DFT results

Sb8SeSTe10 in P-1; LDA (remark: doubtful: it includes the strain energy of another functional's geometry); energy of mixing from Sb4SeTe5 and Sb4STe5 in the C2/m structure 0.588 meV/atom